According to DFT-r2SCAN, diffusion of interstitial O in tungsten [Pm3̄n] (O in 5-fold W coordination at the rate-determining saddle point for three-dimensional diffusion) has a shortest O-W interatomic distance of 1.94 angstrom, a distance from O to the nearest ideal W lattice site of 1.62 angstrom and an O jump distance of 1.38 angstrom.